Calculated properties

We ran PBE on RuPt2NiAl4 [Pmmm, no. 47] and found that its density of states within about 0.4 eV of the Fermi energy is 0.371 states/eV per atom.

When a neutral missing Zr atom (VZr) in Hf3ZrC4 [Cmmm, no. 65] (supercell of 32 atoms) is calculated with vdW-DF-C09, the density of states within about 0.4 eV of the Fermi energy is 0.271 states/eV per atom.